First-principles data

| Crystal | Space group | Case | Functional | Remark | Result |
|---|---|---|---|---|---|
| L12 Pt3In | - | Sn atom occupying a Pt lattice site (Sn_Pt), 1 in 24 | hybrid DFT (HSE06) | - | electronic DOS in a window of about ±0.4 eV centered on the Fermi energy 0.406 states/eV per atom |
| tetragonal Pt3Al | P4/mbm, #127 | Rh atom occupying an Al lattice site (Rh_Al), 1 in 8 | DFT (r2SCAN) | - | electronic DOS in a window of about ±0.4 eV centered on the Fermi energy 0.779 states/eV per atom |
| Fe4PdPt4 | I4/mmm, #139 | - | hybrid DFT (HSE06) | - | electronic DOS in a window of about ±0.4 eV centered on the Fermi energy 0.307 states/eV per atom; DOS spin polarization near E_F -40.34 %; largest atomic spin magnetic moment 3.567 Bohr magnetons |
| ZrNbFe2P2 | Pmn21, #31 | - | hybrid DFT (HSE06) | - | electronic DOS in a window of about ±0.4 eV centered on the Fermi energy 0.400 states/eV per atom |
| V2W7 | P-3m1, #164 | Mo atom occupying a W lattice site (Mo_W) (next to 1 V and 7 W), 1 in 28 | mBEEF | - | electronic DOS in a window of about ±0.4 eV centered on the Fermi energy 0.438 states/eV per atom |
| ScRh4Ga3 | Pmmm | - | mBEEF | - | electronic DOS in a window of about ±0.4 eV centered on the Fermi energy 0.290 states/eV per atom |
| NbW2Mo | Fm-3m, #225 | Ta atom occupying a Nb lattice site (Ta_Nb), 25% Ta | HISS | - | electronic DOS in a window of about ±0.4 eV centered on the Fermi energy 0.340 states/eV per atom |
| TaMo3Se8 | Pmm2, #25 | S atom occupying a Se lattice site (S_Se) (site 3 of 4), 1 in 16 | rev-vdW-DF2 | doubtful: the cells may differ in a second way, such as a distortion that only some of them made, so their differences needn't come from the stated change | electronic DOS in a window of about ±0.4 eV centered on the Fermi energy 0.287 states/eV per atom |
| Sc4SnSbTe2 | P2/m, #10 | Br atom occupying a Te lattice site (Br_Te) (site 1 of 2), 12.5% Br | DFT (r2SCAN) | - | electronic DOS in a window of about ±0.4 eV centered on the Fermi energy 0.412 states/eV per atom |
| Sr2IrCoSi2 | P-4m2, #115 | neutral Ir-on-Si antisite (Ir_Si), 24-atom cell | DFT (PBEsol) | - | electronic DOS in a window of about ±0.4 eV centered on the Fermi energy 0.652 states/eV per atom |
| Ti2O3 | Immm, #71 | Zr atom occupying a Ti lattice site (Zr_Ti), 25% Zr | GFN1-xTB (tight binding) | - | electronic DOS in a window of about ±0.4 eV centered on the Fermi energy 1.296 states/eV per atom |
| Ti3ZnN | Pm-3m | neutral B interstitial, 35-atom cell | DFT (LDA) | - | electronic DOS in a window of about ±0.4 eV centered on the Fermi energy 0.679 states/eV per atom |